Simulation summary

amorphous InGaO_x (In/Ga = 2/1), In atom (bonded to 6 O; 3.96 Å from the defect) at an O vacancy holding one H (charge -1; as H on metal; the missing O was bonded to 2 In and 1 Ga; nearest metals In at 1.6 Å, Ga at 1.8 Å, In at 2.2 Å, In at 3.5 Å and In at 3.5 Å)
functional: r2SCAN meta-GGA
remark: not checked against measurements; a learned potential made the glass; it may ionize in a larger cell; metals trap two of the electrons, and in HSE06 such forms are almost never as stable as charge +1; without the cell's charged background, about 0.2 eV higher per unit of positive charge; with the core hole its sign may differ
initial-state In 1s core-level binding energy shift relative to the In average in the defect-free film: -0.13 eV
ΔE_B(In 1s, initial state) with respect to the same site in the defect-free cell: 0.11 eV

amorphous In-Zn oxide (In:Zn = 1:1), In atom (with a share of the trapped electrons; neighbours O at 2.15, 2.26, 2.28 and 2.31 Å; nearest metal Zn at 2.63 Å; 3.48 Å from the defect) at interstitial H (charge -1; as a hydroxyl; nearest metals Zn at 2.5 Å, Zn at 2.5 Å, In at 2.6 Å, In at 2.9 Å and In at 3.1 Å)
functional: r2SCAN meta-GGA
remark: not checked against measurements; a learned potential made the glass; it may ionize in a larger cell; metals trap two of the electrons, and in HSE06 such forms are almost never as stable as charge +1; includes a lasting rearrangement of the glass; without the cell's charged background, about 0.2 eV higher per unit of positive charge; with the core hole its sign may differ
initial-state In 1s core-level binding energy shift relative to the In average in the defect-free film: 0.28 eV
ΔE_B(In 1s, initial state) with respect to the same site in the defect-free cell: 0.41 eV

amorphous InGaO_x (In/Ga = 1/2), In atom (bonded to 6 O; 2.90 Å from the defect) at an O vacancy holding two H (charge +2; as one H on metal and a hydroxyl; the missing O was bonded to 3 Ga; nearest metals Ga at 1.8 Å, Ga at 2.3 Å, Ga at 2.7 Å, Ga at 3.0 Å and Ga at 3.0 Å)
functional: r2SCAN meta-GGA
remark: not checked against measurements; a learned potential made the glass; without the cell's charged background, about 0.2 eV higher per unit of positive charge; with the core hole its sign may differ
initial-state In 1s core-level binding energy shift relative to the In average in the defect-free film: -0.14 eV
ΔE_B(In 1s, initial state) with respect to the same site in the defect-free cell: 0.31 eV

amorphous InGaO_x (In/Ga = 1/1), In atom (bonded to 6 O; 2.77 Å from the defect) at interstitial H (charge -1; as H on metal; nearest metals Ga at 1.5 Å, In at 2.0 Å, In at 2.8 Å, Ga at 3.1 Å and In at 3.5 Å)
functional: r2SCAN meta-GGA
remark: not checked against measurements; a learned potential made the glass; usually not the lowest form at this charge; without the cell's charged background, about 0.2 eV higher per unit of positive charge; with the core hole its sign may differ
initial-state In 1s core-level binding energy shift relative to the In average in the defect-free film: -0.16 eV
ΔE_B(In 1s, initial state) with respect to the same site in the defect-free cell: 0.09 eV